First-principles data

Au2Ag7InSn2 in P3m1, neutral vacancy on the Au sublattice (V_Au) (next to 6 Ag and 6 Au), 48-atom supercell by DFT (r2SCAN) => density of states within about 0.4 eV of the Fermi level 0.296 states/eV per atom
La6CO5 in C2/m, neutral La vacancy (site 1 of 2), 36-atom cell by hybrid DFT (HSE06) => density of states within about 0.4 eV of the Fermi level 0.269 states/eV per atom
BaIrGe in P4/nmm by hybrid DFT (HSE06) => density of states within about 0.4 eV of the Fermi level 0.475 states/eV per atom
ordered Ta0.75Nb0.25P in Imm2 by r2SCAN+SOC => density of states within about 0.4 eV of the Fermi level 0.186 states/eV per atom
Sc3Pd4Ag in R-3m, Sc-site Mg (Mg_Sc) (8-fold site), sublattice concentration 1/12 by DFT (r2SCAN) => density of states within about 0.4 eV of the Fermi level 0.560 states/eV per atom
AuCu5Sn3Bi3 in P3m1, neutral Au-on-Sn antisite (Au_Sn) (site 2 of 3), 36-atom supercell by mBEEF => density of states within about 0.4 eV of the Fermi level 0.367 states/eV per atom
ZrPd6In in P4/mmm, Zr-site Nb (Nb_Zr), sublattice concentration 1/4 by DFT (r2SCAN) (remark: doubtful: the average over energy may be far from the value at the Fermi level itself, and can even change the other way) => density of states within about 0.4 eV of the Fermi level 0.336 states/eV per atom
AgCu4Al3 in Pmma, neutral B interstitial, 32-atom cell by DFT (LDA) => density of states within about 0.4 eV of the Fermi level 0.219 states/eV per atom
titanium disilicide in P3_212, Ti-site Sn (Sn_Ti), sublattice concentration 1/9 by r2SCAN+SOC => density of states within about 0.4 eV of the Fermi level 0.360 states/eV per atom
CrB-type zirconium monosilicide, Zr-site Cd (Cd_Zr), with 25% cadmium by DFT (r2SCAN) => density of states within about 0.4 eV of the Fermi level 0.426 states/eV per atom
LaIrSiP in P4/nmm, neutral Si-on-Ir antisite (Si_Ir), 32-atom supercell by r2SCAN-L => density of states within about 0.4 eV of the Fermi level 0.347 states/eV per atom
RuCo2Ni in P4/mmm, Au substituting for Ru, 12.5% Au by r2SCAN+rVV10 => density of states within about 0.4 eV of the Fermi level 0.885 states/eV per atom, spin polarisation near the Fermi level -34.50 %, net spin moment of the cell 46.72 μB, largest spin moment on one atom 2.059 μB
TaMo3S7Se in P3m1, As substituting for Se, 1 in 4 by DFT (LDA) => density of states within about 0.4 eV of the Fermi level 0.314 states/eV per atom
Sc4P2SeS in C2/c by DFT (r2SCAN) => density of states within about 0.4 eV of the Fermi level 0.367 states/eV per atom, energy of mixing from Sc2PSe and Sc2PS in the Pmmn structure 2.991 meV/atom
HfRu2FeC in P2/m by hybrid DFT (HSE06) => density of states within about 0.4 eV of the Fermi level 0.237 states/eV per atom
TiCo2NiSi5 in P3m1, Ti-site Nb (Nb_Ti), sublattice concentration 1/4 by rev-vdW-DF2 => density of states within about 0.4 eV of the Fermi level 0.401 states/eV per atom
Ni4CuIn in F-43m, Ni-site Zn (Zn_Ni), sublattice concentration 1/16 by vdW-DF (remark: not the ground state; doubtful) => density of states within about 0.4 eV of the Fermi level 0.973 states/eV per atom
Sr8MgIn2 in Immm by DFT-PBEsol => density of states within about 0.4 eV of the Fermi level 0.903 states/eV per atom, shear modulus (Hill average) 11.90 GPa, Young's modulus (Hill average) 29.25 GPa, Poisson's ratio (Hill average) 0.229, longitudinal speed of sound in a polycrystal 3.061 km/s, transverse speed of sound in a polycrystal 1.816 km/s
Zr3S2Te4 in P3m1, Bi substituting for Zr (site 2 of 3), 1 in 12 by DFT (LDA) => density of states within about 0.4 eV of the Fermi level 0.305 states/eV per atom
Pd2NiAu in P4/mmm by WC => density of states within about 0.4 eV of the Fermi level 1.090 states/eV per atom, spin polarisation near the Fermi level -56.74 %, largest spin moment on one atom 0.900 μB
Fe3Al in Fm-3m, Sb substituting for Fe (next to 8 Fe), 1 in 24 by SOGGA11 => density of states within about 0.4 eV of the Fermi level 1.104 states/eV per atom, spin polarisation near the Fermi level 29.26 %, net spin moment of the cell 22.67 μB, largest spin moment on one atom 2.335 μB
Ti2Al5 in P-1, neutral N at an interstitial site (N_i), 28-atom supercell by rev-vdW-DF2 => density of states within about 0.4 eV of the Fermi level 0.585 states/eV per atom
Bi2Te3-type diindium tritelluride in R-3m by rVV10 => density of states within about 0.4 eV of the Fermi level 0.406 states/eV per atom
La2Cr2CSi2 in I4/mmm, Si-site Sb (Sb_Si), with 25% antimony by r2SCAN+SOC => density of states within about 0.4 eV of the Fermi level 0.835 states/eV per atom
ordered AlP0.5As0.5 in C2/m, neutral vacancy on the P sublattice (V_P), 32-atom supercell by DFT-PBEsol => density of states within about 0.4 eV of the Fermi level 0.172 states/eV per atom
LaTi3O7 in P2_1/m, O-site N (N_O) (site 5 of 7), sublattice concentration 1/28 by WC => density of states within about 0.4 eV of the Fermi level 0.223 states/eV per atom
V3Mo5N8 in P-3m1, neutral vacancy on the Mo sublattice (v_Mo) (site 2 of 3), 32-atom supercell by r2SCAN+SOC => density of states within about 0.4 eV of the Fermi level 0.455 states/eV per atom
TiW3 in R-3m by r2SCAN+SOC => density of states within about 0.4 eV of the Fermi level 0.787 states/eV per atom
TiNbMo6 in P4/mmm by hybrid DFT (HSE06) => density of states within about 0.4 eV of the Fermi level 0.526 states/eV per atom
Pt4Sn in C2/c, neutral Pt vacancy (11-fold site), 30-atom cell by DFT-PBEsol => density of states within about 0.4 eV of the Fermi level 0.632 states/eV per atom
Al3C in R-3m by AM05 => density of states within about 0.4 eV of the Fermi level 0.244 states/eV per atom
NbAuAl2 in P4/mmm by hybrid DFT (HSE06) => density of states within about 0.4 eV of the Fermi level 0.247 states/eV per atom